DFT results

Ga3Er (Pm-3m, No. 221) | WC | magnetic moment: 0.6 μ_B/atom
LiNaSb2F12 (R-3m, No. 166), -0.8% biaxial strain in the (10-10) plane | RPBE | electron effective mass: 1.15 m0
Ta4TiS10, sheet | PBE | calculated band gap: 0.0 eV
BiSbSe2Te (C2/m), -3% uniaxial strain along [001] | PBE+D3(BJ) | strain energy: 4.640 meV/atom | uniaxial tensile stress (negative in compression): -1.675 GPa
Al3B5Ge (Amm2, No. 38) | r2SCAN+D3(BJ) | density of states N(E) averaged over approximately E_F ± 0.2 eV: 0.181 states/eV per atom
Si2AsP, sheet, +1% biaxial strain in its plane | PBE | calculated band gap: 1.7 eV
MoPAs (Cm) | SevenNet-0 (machine-learned potential) | bulk elastic modulus: 141 GPa
AlInSc3N5 (C2/m, No. 12) | PET-OMat-S (machine-learned potential) | G_VRH: 124.9 GPa | Young's modulus (Voigt–Reuss–Hill average): 309.6 GPa | frequency of the highest optical mode at Γ in the computed cell: 649.6 cm^-1 | energy relative to the Imm2 ordering: -14.56 meV/atom | ν (Hill average): 0.239 | longitudinal wave speed c_L in a polycrystal: 8.432 km s⁻¹
Co2Pd2GeSi3 (Pm) | MACE-MPA-0 (machine-learned potential) | cell volume per atom: 14 A^3/atom
PbSnSi2O8 (Pmmm, No. 47) | MACE-MPA-0 (machine-learned potential) (remark: without LO-TO splitting) | ω_max(Γ): 814 cm^-1
ordered InSe0.75S0.25 (P3m1, No. 156) | PBE0@PBE | calculated band gap: 1.7 eV
Mn2BiScO6 (R3, No. 146), +3.6% uniaxial strain along [0001] | PBEsol | magnetic moment: 0.8 μ_B/atom
VTa2C3 (I4/mmm, No. 139), +0.75% biaxial strain in the (001) plane | revTPSS | cell volume per atom: 11 A^3/atom
Pt2Ti2SiGe (P-4m2, No. 115) | r2SCAN | Θ_D (elastic): 357.4 K
Pt3Mn (Pm-3m, No. 221), on the lattice of MnCo3 | r2SCAN+rVV10 | density of states N(E) averaged over approximately E_F ± 0.2 eV: 0.562 states/eV per atom | spin polarisation in the vicinity of the Fermi level: 40.22 % | maximum site-projected spin moment: 3.273 μ_B; vs lab value: unstrained Pt3Mn (Cu3Au type, Pm-3m): ordered moment = 3.6 μB (for Mn, 77 K, neutron diffraction and magnetization)
AlIn5P6 (P-4m2, No. 115), at 3 GPa | vdW-DF (remark: doubtful: the result may owe much to the strain of another method's geometry) | calculated direct band gap: 1.395 eV